DFT results

AsFe2LiO6 (Pmn21); r2SCAN+U; density: 4.85 g/cm³; energy above competing phases: 8 meV/atom
IOTi (Pmmn); r2SCAN+U+rVV10; density: 4.88 g/cm³; energy above competing phases: 16 meV/atom